Calculated properties

[r²SCAN molecular dynamics] hydroxylated monoclinic HfO2(-111), with 2.3 terminal OH and 2.3 bridging OH per nm², after adding 3.1 HF per nm², one impact of a neutral 25 eV Ar atom, vertical incidence, aimed 0.1 Å from the highest Hf, line passing 0.69 Å from an F at z = +0.3 Å and 0.10 Å from an Hf at z = −1.6 Å (z up from the top), slab 0 K, depth below the host's top atom, negative above (remark: the total energy wasn't well conserved; one trajectory, not a mean): E_kin,proj(t = 1.2 fs) = 25.02 eV, E_kin,proj(t = 7.1 fs) = 24.88 eV, E_kin,proj(t = 13 fs) = 23.35 eV, E_kin,proj(t = 20.4 fs) = 13.89 eV, E_kin,proj(t = 29.8 fs) = 7.59 eV, E_kin,proj(t = 42 fs) = 4.56 eV